First-principles data

1. reactant complex of the gas-phase reaction Hf(N(CH3)2)3Cp + C6H5OH → Hf(OC6H5)(N(CH3)2)2Cp + HN(CH3)2, singlet; second reactant: a molecular model of a phenolic hydroxyl; surface modeled: an oxidised carbon mask, or a resist: PW6B95-D3(BJ)//ωB97X-D3(BJ) (remark: not checked against measurements) H − H(separated reactants) at 298 K -41.6 kJ mol⁻¹
2. reactant-complex minimum on the gas-phase potential energy surface for the silylation MoCl₄ + SiH₄ → Mo(SiH₃)Cl₃ + HCl, spin multiplicity 3: ωB97M-V//ωB97X-D3(BJ) (remark: not checked against measurements) H − H(separated reactants) at 298 K -8.1 kJ mol⁻¹